First-principles data

reaction cymene* → cyclo[C(C(CH3)2)CHCHC(CH3)CHCH]* + H* on Ru(0001), cymene: p-cymene
functional: RPBE//rev-vdW-DF2
remark: not checked against measurements
energy of reaction with all species adsorbed separately: -0.39 eV

bare Mo(110), reaction MoCl5 → MoCl4* + Cl* at a full inhibitor layer of 3-hexyne (bound by hexyne → C6H9* + ½ H2; 3.3 per nm²), less one molecule per cell,, 1.54 nm² cell
functional: r2SCAN+rVV10
remark: not checked against measurements; other bonds change too
energy change of reaction from isolated reactants to adsorbed products: -5.47 eV